First-principles data

AlN, silicon–nitrogen defect pair (Si_Al–Nᵢ), charge +1, spin 1/2, about Cs symmetry, nucleus: Al with 4 N at 1.87 to 1.88 Å, 3.7 Å from the atom with the most spin, mean of 2 alike; DFT-HSE06 (remark: the isotropic part lacks core polarization); isotropic ²⁷Al hyperfine coupling a: 3.91 MHz; axial ²⁷Al hyperfine coupling b (A∥ = a + 2b): 0.57 MHz
theta-Al₂O₃ [C2/m, no. 12], nitrogen–nitrogen defect pair (N_O–N_O), charge -1, spin 1/2, on the O site with 3 Al at a mean 1.79 Å and the O site with 3 Al at a mean 1.79 Å, about C2h symmetry, nucleus: Al with 1 N at 1.85 Å and 5 O at 1.90 to 2.05 Å, 1.85 Å from the atom with the most spin, mean of 2 alike; DD-PBE0 on HSE06 geometries (remark: this charge is never the stable one; the isotropic part lacks core polarization); isotropic ²⁷Al hyperfine coupling a: -21.2 MHz; axial ²⁷Al hyperfine coupling b (A∥ = a + 2b): -0.65 MHz